1. single Al atom on Se-deficient freestanding monolayer 1T-HfSe2, one Se atom removed from the top surface, adsorbed from below: r2SCAN+rVV10 (remark: the spin state depends on the k-mesh) Hirshfeld moment of Al 0.00 μB, net spin moment 3 μB
2. Al (single atom) / free-standing pristine 1L 1H-WS2, relaxed adsorption geometry: r2SCAN+rVV10 (remark: the spin state depends on the k-mesh) Hirshfeld moment of Al 0.00 μB, net spin moment 1 μB